Calculated properties

1. isolated Ar⁰–Rb⁰ atom pair, lowest state found, E_int/Vnn, with Vnn the nuclear repulsion energy: scalar-relativistic r²SCAN (remark: not checked against measurements) ratio of the interatomic potential to the unscreened nuclear Coulomb repulsion at 0.5 Å 0.0661, ratio of the interatomic potential to the unscreened nuclear Coulomb repulsion at 0.6 Å 0.0455, ratio of the interatomic potential to the unscreened nuclear Coulomb repulsion at 0.7 Å 0.0335, ratio of the interatomic potential to the unscreened nuclear Coulomb repulsion at 0.8 Å 0.0254, ratio of the interatomic potential to the unscreened nuclear Coulomb repulsion at 0.9 Å 0.0194, ratio of the interatomic potential to the unscreened nuclear Coulomb repulsion at 1 Å 0.0146
2. isolated Sr⁰–Sb⁰ atom pair, lowest state found, E_int/Vnn, with Vnn the nuclear repulsion energy: scalar-relativistic r²SCAN (remark: not checked against measurements) ratio of the interatomic potential to the unscreened nuclear Coulomb repulsion at 0.7 Å 0.0246, ratio of the interatomic potential to the unscreened nuclear Coulomb repulsion at 0.8 Å 0.0170, ratio of the interatomic potential to the unscreened nuclear Coulomb repulsion at 0.9 Å 0.0119, ratio of the interatomic potential to the unscreened nuclear Coulomb repulsion at 1 Å 0.00865, ratio of the interatomic potential to the unscreened nuclear Coulomb repulsion at 1.1 Å 0.00641, ratio of the interatomic potential to the unscreened nuclear Coulomb repulsion at 1.2 Å 0.00481
3. isolated Rb⁰–Te⁰ atom pair, lowest state found, E_int/Vnn, with Vnn the nuclear repulsion energy: scalar-relativistic r²SCAN (remark: not checked against measurements) ratio of the interatomic potential to the unscreened nuclear Coulomb repulsion at 1.3 Å 0.00376, ratio of the interatomic potential to the unscreened nuclear Coulomb repulsion at 1.4 Å 0.00281, ratio of the interatomic potential to the unscreened nuclear Coulomb repulsion at 1.5 Å 0.00210, ratio of the interatomic potential to the unscreened nuclear Coulomb repulsion at 1.6 Å 0.00156, ratio of the interatomic potential to the unscreened nuclear Coulomb repulsion at 1.8 Å 0.000859, ratio of the interatomic potential to the unscreened nuclear Coulomb repulsion at 2 Å 0.000432
4. isolated Ne⁰–Br⁰ atom pair, lowest state found, E_int/Vnn, with Vnn the nuclear repulsion energy: scalar-relativistic r²SCAN (remark: not checked against measurements) ratio of the interatomic potential to the unscreened nuclear Coulomb repulsion at 1 Å 0.0111, ratio of the interatomic potential to the unscreened nuclear Coulomb repulsion at 1.1 Å 0.00793, ratio of the interatomic potential to the unscreened nuclear Coulomb repulsion at 1.2 Å 0.00581, ratio of the interatomic potential to the unscreened nuclear Coulomb repulsion at 1.3 Å 0.00436, ratio of the interatomic potential to the unscreened nuclear Coulomb repulsion at 1.4 Å 0.00330, ratio of the interatomic potential to the unscreened nuclear Coulomb repulsion at 1.5 Å 0.00248